r²SCAN shifted to the HSE06 gap run on orthorhombic rubidium copper indium fluoride RbCuInF6 (space group Imma) finished: energy at which direct absorption first reaches 1 per micrometre = 4.64 eV, computed E_onset − E_g = 0.16 eV, energy at which direct absorption first reaches 10 per micrometre = 6.11 eV, direct-transition absorption coefficient α(589 nm) = 0.00 per μm, ideal solar cell efficiency for a 0.5 μm thick absorber with direct absorption only = 0.0 %